DFT results

KRuIrO6 (space group P312, no. 149), iridium-193 Mössbauer spectra / r²SCAN / Ir Mössbauer ΔEQ 2.39 mm/s / zz component of the Ir electric-field-gradient tensor in its principal axis system 15.5 ×10²¹ V/m² / η of the EFG at Ir 0.00
Ti2RhIr (space group Cmmm, no. 65), iridium-193 Mössbauer spectra / r²SCAN / Ir Mössbauer ΔEQ 0.91 mm/s / zz component of the Ir electric-field-gradient tensor in its principal axis system 5.76 ×10²¹ V/m² / η of the EFG at Ir 0.35
Y6Pt5Au (space group Cmmm, no. 65), gold-197 Mössbauer spectra / r²SCAN / Au Mössbauer ΔEQ -0.15 mm/s
Ba2LaIr (space group R3m), 193Ir Mössbauer spectrum / r²SCAN / Ir Mössbauer ΔEQ -1.31 mm/s / zz component of the Ir electric-field-gradient tensor in its principal axis system -8.51 ×10²¹ V/m² / η of the EFG at Ir 0.00
AgNi2AuO4 (space group P-6m2, no. 187), gold-197 Mössbauer spectra / r²SCAN / Au Mössbauer ΔEQ -2.73 mm/s / zz component of the Au electric-field-gradient tensor in its principal axis system -25.8 ×10²¹ V/m² / η of the EFG at Au 0.00
AgAuSe (space group C2/m, no. 12), gold-197 Mössbauer spectra / r²SCAN / Au Mössbauer ΔEQ -3.81 mm/s / zz component of the Au electric-field-gradient tensor in its principal axis system -35.7 ×10²¹ V/m² / η of the EFG at Au 0.19
Pd5AuBi (space group P4/mmm), 197Au Mössbauer spectrum / r²SCAN / Au Mössbauer ΔEQ 0.04 mm/s / zz component of the Au electric-field-gradient tensor in its principal axis system 0.39 ×10²¹ V/m² / η of the EFG at Au 0.00
SrIr3Sn2 (space group P6/mmm, no. 191), iridium-193 Mössbauer spectra / r²SCAN / Ir Mössbauer ΔEQ 1.25 mm/s / zz component of the Ir electric-field-gradient tensor in its principal axis system 8.10 ×10²¹ V/m² / η of the EFG at Ir 0.07